Calculated properties

As2Se3 in C2/m, Nb substituting for As (3-fold site), 1 in 12 / r2SCAN (remark: doubtful) / total spin magnetic moment of the cell: 0.500 Bohr magnetons / maximum atom-resolved spin moment: 0.478 Bohr magnetons
MgSe in Pmmn, Ag substituting for Mg (site 2 of 2), 1 in 24 / r2SCAN+D3(BJ) / total spin magnetic moment of the cell: 1 Bohr magnetons / maximum atom-resolved spin moment: 0.201 Bohr magnetons
Mg2O4Si in No. 36, antimony-on-silicon substitution, 1 in 6 / LMBJ / total spin magnetic moment of the cell: 1 Bohr magnetons / maximum atom-resolved spin moment: 0.262 Bohr magnetons
YSiTe3, neutral Y vacancy in a sheet, 40-atom cell / LDA (remark: doubtful: the moment doesn't fit the electron count, so bands are partly filled on this k-mesh) / total spin magnetic moment of the cell: 1.999 Bohr magnetons / maximum atom-resolved spin moment: 0.142 Bohr magnetons
As3Cd2SbSn2 in No. 5, neutral tin on the antimony site, 32-atom cell / PBEsol (remark: doubtful) / total spin magnetic moment of the cell: 0.212 Bohr magnetons / maximum atom-resolved spin moment: 0.043 Bohr magnetons
CdHgSeTe in P3m1, Cl substituting for Se (site 1 of 3), 1 in 9 / WC (remark: doubtful) / total spin magnetic moment of the cell: 0.404 Bohr magnetons / maximum atom-resolved spin moment: 0.037 Bohr magnetons
Cd3S2Se in No. 43, antimony-on-selenium substitution, 1 in 4 / ωB97X (remark: doubtful) / total spin magnetic moment of the cell: 0.500 Bohr magnetons / maximum atom-resolved spin moment: 0.213 Bohr magnetons
Br2CdCl2Rb2 in No. 139, neutral vacant bromine site, 35-atom cell / r2SCAN (remark: doubtful) / total spin magnetic moment of the cell: 0.500 Bohr magnetons / maximum atom-resolved spin moment: 0.116 Bohr magnetons